crystal  symmetry  system  method  result
TaRu3Ge2  P4/mmm  -  PET-OMAD-S (machine-learned potential)  G_VRH 90.65 GPa; polycrystalline Young's modulus (Hill) 241.3 GPa; elastic tensor component C11 384.6 GPa; elastic tensor component C12 137.3 GPa; elastic tensor component C13 190.1 GPa; elastic tensor component C33 340.9 GPa
Pd2Pt7  P-31m, trigonal  (0001) surface, thickness t = 6.8 Å  WC  calculated bandgap 0.00 eV